Substitutional Sn on the As site in gallium(III) arsenide (GaAs) (charge 0, spin 1/2, about C1 symmetry, nucleus: As with 4 Ga at 2.45 to 2.47 Å, 4.05 Å from the atom with the most spin) was studied in HSE06 hybrid DFT (remark: probably depends on the cell's size; sensitive to the k-mesh; the isotropic part lacks core polarization; in a test radical the isotropic part was over 25% off the all-electron value), where its isotropic ⁷⁵As hyperfine coupling a equals 15.1 MHz and its axial ⁷⁵As hyperfine coupling b (A∥ = a + 2b) equals 21.7 MHz.